{"formula": "transition state of the gas-phase insertion MoH2(EtCp)2 + SiF2 → MoH(SiHF2)(EtCp)2", "case": "singlet path", "xc": "ωB97X-D3(BJ)", "breaking Mo–H bond length [Å]": 2.54, "Mo-H Mayer bond order (breaking bond)": 0.17, "distance between the Mo and Si atoms of the bond being made [Å]": 2.32, "Mayer bond order (MBO) of the Mo–Si bond being formed": 1.02, "distance between the Si and H atoms of the bond being made [Å]": 1.52, "Mayer bond order (MBO) of the Si–H bond being formed": 0.78}
{"formula": "reactant complex of the gas-phase protolysis MoH2Cp2 + H2O2 → MoH(OOH)Cp2 + H2", "case": "singlet", "xc": "ωB97X-D3(BJ)", "interatomic distance R(Mo-H) for the bond cleaved during the reaction [Å]": 1.68, "Mayer bond order for the molybdenum–hydrogen bond that undergoes cleavage in the reaction": 0.83, "interatomic distance R(H-O) for the bond cleaved during the reaction [Å]": 0.99, "Mayer bond order for the hydrogen–oxygen bond that undergoes cleavage in the reaction": 0.91, "r(Mo–O) for the bond made in the reaction [Å]": 3.61, "Mayer bond order (MBO) of the Mo–O bond created during the reaction": 0.00}
{"formula": "gas-phase protolysis MoH2(EtCp)2 + CH3OH → MoH(CH3O)(EtCp)2 + H2", "xc": "ωB97X-D3(BJ)", "length of the reacting Mo–H bond in the first reactant [Å]": 1.67, "MBO of the reacting Mo–H bond in reactant 1": 0.84, "Hirshfeld atomic charge on molybdenum in reactant 1 [e]": 0.35, "H–O bond length (reacting bond, second reactant) [Å]": 0.96, "H–O Mayer bond order in the second reactant (reacting bond)": 0.98}